Computed values

## bare Cu2O(111), surface Cu atom (bonded to H and O, and to Si of the adsorbate; 0.7 Å below the adsorbate-free surface's top heavy atom) beside reacted trisilylamine (split into H8NSi3 (on Cu and O) and H (on Cu)), coverage 0.81 per nm²
PBEsol ΔSCF on r²SCAN+rVV10 geometries results
remark: its lab check passed, but had no case like this; another termination may be more stable; the surface is metastable, as it has a lower form; other products may be lower; less sure for a transition metal in a compound
Cu 2p3/2 core-level shift with respect to the substrate line: 0.59 eV